According to DFT-PBEsol, V_N⁰ (next to 3 Ge) in rhombohedral Si₃Ge₃N₈ [R3, #146] (simulation box of 28 atoms) has a theoretical largest gap near EF of 1.555 eV and a theoretical HOMO-LUMO gap of 0.000 eV.
According to DFT (LDA), a neutral C vacancy in smithsonite (ZnCO3) [R-3c] (40-atom cell, from the pure elements) (remark: doubtful: it includes the strain energy of another functional's geometry) has a formation enthalpy of 10.1 eV.
At the SevenNet-l3i5 (machine-learned potential) level, a neutral Sb-on-As antisite in BiSbAs2O10 [P-1] (28-atom cell, from the pure elements) shows a formation enthalpy of 0.4 eV.
According to PET-OMat-S (machine-learned potential), SnGeTe2 [Pm] has a V/N of 31 Å3/atom.
According to DFT-PBE, Mn_Ti in trigonal HfZrTiN₃ [P3m1, #156] (1-in-4 replacement) (remark: doubtful) has a lattice parameter a of 3.166 Å, a length of lattice vector c of 7.661 Å, a ⟨d⟩ from the doped site to its 6 NNs of 2.177 Å and a relative variation of the volume per atom of -0.846 %.
At the r²SCAN+rVV10 level, TiS2 [P-3m1] shows a density of states N(E) averaged over approximately EF ± 0.4 eV of 0.158 states/eV per atom.
At the SevenNet-0 (machine-learned potential) level, N_O in 3R-AgGaO₂ (1-in-14 replacement) shows a substitution energy of 4.0 eV.
At the PET-OMat-S+D3(BJ) (machine-learned potential) level, Cr_W in hexagonal WMoS₄ [P6̄m2, #187] (1-in-4 replacement) shows a substitution energy of 0.5 eV.
At the CHGNet 0.3.0 (machine-learned potential) level, tetragonal MoNbO₄ [P4̄2₁m, #113] (remark: doubtful: it relaxed to a cell whose proportions differ from the given one's by over 8%) shows a modulus of rigidity (Hill average) of 42.87 GPa, a Hill Young's modulus EH of 118.7 GPa, a C11 of 190.2 GPa, a C12 of 160.0 GPa, a C13 of 149.6 GPa and a C33 of 258.8 GPa.
At the DFT-PBE level, the (1 1 0) B2 CoGa surface [Pm3̄m, #221] (d_slab = 6.1 Å) shows a density of states N(E) averaged over approximately EF ± 0.2 eV of 1.006 states/eV per atom.
At the DFT-r2SCAN level, Sn_As in rhombohedral Ga₂AsBi [R3m, #160] (1-in-13 replacement) (remark: doubtful: it includes the strain energy of another functional's geometry) shows a substitution energy of 0.6 eV.
At the DFT-r2SCAN level, orthorhombic PdNiSi₂ [Pmmn, #59] shows a formation enthalpy of -0.4 eV per atom.